Computed values

| crystal | system | method | remark | solution energy relative to bulk Hf [eV] |
|---|---|---|---|---|
| Hf_i in amorphous Ru₅₀Zr₅₀ | relaxation started from the biggest holes in the network, averaged over sites | r²SCAN | not checked against measurements; a learned potential made the glass | -0.18 |